Compound, System, Functional, Remark, Defect-induced initial-state ΔE_B(Mo 3d) for one atom at a distance of 3.0 Å from the defect center [eV], Defect-induced initial-state ΔE_B(Mo 3d) for one atom at a distance of 3.1 Å from the defect center [eV], Defect-induced initial-state ΔE_B(O 1s) for one atom at a distance of 3.2 Å from the defect center [eV], Defect-induced initial-state Al 2p binding-energy shift averaged over 2 atoms 3.2 Å from the defect center (lower-valued of 2 site types at that distance) [eV], "Defect-induced Al 2p BE shift without final-state effects (one atom 3.2 Å from the defect center, higher signed value of the 2 site types there) [eV]", Defect-induced initial-state ΔE_B(O 1s) for one atom at a distance of 3.3 Å from the defect center [eV]
"metal-insulator-metal stack (amorphous Al2O3, Mo(110) electrodes, O excess of 6.2 atoms/nm²)", "Ti on Al's site (2.3 Å into the amorphous Al2O3 from the electrode's outer plane; nearest its centre are Ti at 0.0 Å, O at 1.9 Å and O at 2.0 Å) in a stack", PBEsol on r2SCAN geometries, "atoms' shifts narrowly missed their lab check; one small model of the interface; the stack has a lower, rebuilt form; includes a wider rearrangement of the stack; atoms move off their sites", -0.19, -0.14, -0.02, 0.03, 0.17, 1.16